Computed values

We ran B1WC on orthorhombic Si7C (Pmm2, no. 25) (+2.4% [010] uniaxial strain) and found that its uniaxial stress, positive in tension is 4.300 GPa.

When delafossite PdCoO2 (R-3m) (+1.5% uniaxial strain along [0001]) is calculated with r2SCAN meta-GGA, the uniaxial stress, positive in tension is 7.470 GPa.

When orthorhombic AlScN2 (Pmc2_1, no. 26) (+0.75% [010] uniaxial strain) is calculated with DFT (PBEsol) (remark: doubtful), the uniaxial stress, positive in tension is 0.834 GPa.

We ran MACE-MPA-0 (machine-learned potential) on tetragonal Al3Ru4W (I4/mmm, no. 139) (-1.5% [100] uniaxial strain) and found that its uniaxial stress, positive in tension is -5.605 GPa.